According to r2SCAN+rVV10, NaLiSbBr4 (space group I-4m2, tetragonal) has an atomic volume of 28 Å^3/atom.
According to HSE06, YAgS2 (space group I4_1md, tetragonal) has a calculated direct band gap of 3.25 eV.